{"compound": "orthorhombic PtSi", "system": "biaxially strained by -2% in the (001) plane", "method": "DFT (PBEsol)", "remark": "without LO-TO splitting", "ω_max(Γ) [cm-1]": 414}
{"compound": "Cu2GePbS4", "space_group": "I-4", "method": "WC", "direction-averaged hole mass mh (harmonic mean) [m₀]": 0.793}
{"compound": "Na2MgZnAs2", "space_group": "P-4m2", "system": "-2% biaxial strain in the (001) plane", "method": "PET-MAD-S 1.6 (machine-learned potential)", "minimum optical phonon frequency ω_min at the Γ point (imaginary modes negative) [cm-1]": 113.4}
{"compound": "Br3Cs2I3Sn", "space_group": "Fmm2", "method": "DFT (PBEsol)", "length of lattice vector a [Å]": 11.14, "lattice parameter b [Å]": 11.22, "cell parameter along the c axis [Å]": 11.33, "mass per unit volume [g/cm³]": 4.713, "nearest-neighbor distance averaged over all atoms [Å]": 3.001, "shortest I–neighbor distance in the first coordination shell [Å]": 2.847}